Computed values

Formula & Symmetry & System & Method & Result & experiment \\
\hline
AlS & R-3m & - & r2SCAN+rVV10 & density 2.24 g/cm³; energy above competing phases 48 meV/atom; cohesive energy 4.41 eV/atom & - \\
NaNi2Se2 & P-3m1 & - & r²SCAN & density 5.43 g/cm³; energy above competing phases 52 meV/atom; cohesive energy 3.63 eV/atom; states at Fermi level 0.46 per eV per atom & - \\
Bi1 Ca1 La1 O6 Sr1 & Pc & - & r²SCAN & density 6.37 g/cm³; energy above competing phases -24 meV/atom; cohesive energy 5.36 eV/atom & - \\
Ti7GeV16O56 & R-3 & - & r²SCAN & density 2.87 g/cm³; energy above competing phases 2 meV/atom; cohesive energy 6.07 eV/atom & - \\
Ca3 Co16 O32 Sn1 & R3m & - & r2SCAN+U & density 4.85 g/cm³; energy above competing phases 82 meV/atom & - \\
Mo2 O6 Ta1 & P4$_{2}$/mnm & NSP calculation & HSE06 & density 7.67 g/cm³ & - \\
Mn1 O6 Rb1 W1 Y1 & P2$_{1}$ & - & r2SCAN+U+rVV10 & density 6.11 g/cm³; energy above competing phases 22 meV/atom & - \\
AgCd2InS4 & Cm & - & r2SCAN+rVV10 & density 4.85 g/cm³; energy above competing phases 27 meV/atom; cohesive energy 3.23 eV/atom & - \\
distorted 1T-NbTe$_{2}$ & - & - & r2SCAN+rVV10 & density 7.23 g/cm³; energy above competing phases -52 meV/atom; cohesive energy 4.47 eV/atom; states at Fermi level 0.36 per eV per atom & density 7.6 g/cm³ \\
As2 Cd1 Sr2 & Cmc2$_{1}$ & - & r²SCAN & density 5.02 g/cm³; energy above competing phases -77 meV/atom; cohesive energy 3.23 eV/atom & - \\
ZnCN2 & I-42d & - & r²SCAN & density 3.35 g/cm³; energy above competing phases -131 meV/atom; cohesive energy 4.81 eV/atom & - \\
Ga4 Li1 Mg1 & P$\bar{3}$m1 & - & r²SCAN & density 4.79 g/cm³; energy above competing phases 108 meV/atom; cohesive energy 2.57 eV/atom; states at Fermi level 0.33 per eV per atom & - \\